We ran r2SCAN+rVV10 on rubidium gold rhodium chloride (Rb<sub>2</sub>AuRhCl<sub>6</sub>) (Fm-3m, cubic) and found that its calculated band gap is 0.41 eV.

We ran DFT-HSE06 on rubidium scandium chromium fluoride (Rb<sub>4</sub>ScCr<sub>2</sub>F<sub>12</sub>) (I4<sub>1</sub>md, tetragonal) and found that its magnetic moment is 0.00 μB/atom.

We ran DFT-HSE06 on NaSb (I41/acd) and found that its magnetic moment is 0.00 μB/atom.

When rubidium manganese palladium fluoride (Rb<sub>3</sub>Mn<sub>2</sub>Pd<sub>2</sub>F<sub>12</sub>) (Cm, monoclinic) is calculated with r2SCAN+U, the calculated band gap is 0.28 eV.